{"compound": "hexagonal Ag3Ca3AsP2", "space_group": "P-62c, no. 190", "method": "PBEsol", "energy of mixing from CaAgP and CaAgAs in the P-62m structure [meV/atom]": 4.206}